{"compound": "Cd2Ge3O8", "space_group": "C2/m, no. 12", "method": "DFT-r2SCAN", "energy of formation [eV per atom]": -1.72}
{"compound": "Ga3AlPAs2Sb", "space_group": "P1, no. 1", "method": "LAK", "remark": "doubtful: it includes the strain energy of another functional's geometry", "energy of formation [eV per atom]": -0.43}